Computed values

| compound | symmetry | system | method | remark | top optical phonon [cm-1] |
|---|---|---|---|---|---|
| BeCdSe2 | Cm, #8 | biaxially strained by -0.75% in the (010) plane | r2SCAN | without LO-TO splitting | 503 |